Simulation summary

Task: estimate the ωB97M-V//ωB97X-D3(BJ) result for the homogeneous gas reaction in which In(CH₃)₃ and BH₃ swap ligands to yield InH(CH₃)₂ and BH₂CH₃ (remark: not checked against measurements).
Answer: reaction enthalpy at 298 K -37.7 kJ/mol, Gibbs energy of reaction at 100 °C and 1 bar -41.8 kJ/mol, Gibbs energy of reaction at 200 °C and 1 bar -43.4 kJ/mol, Gibbs energy of reaction at 300 °C and 1 bar -45.1 kJ/mol and Gibbs energy of reaction at 400 °C and 1 bar -46.9 kJ/mol

Q: What does PBE0-D3(BJ) give for the gas-phase reaction BH2N(C(CH3)(NCH(CH3)2))(CH(CH3)2) → BH2N(C(CH3)(NCH(CH3)2))(CHCH3) + CH3 (remark: not checked against measurements)?
A: The reaction enthalpy at 298 K is 306.5 kJ/mol and the reaction entropy at 298 K and 1 bar is 170 J/(mol K).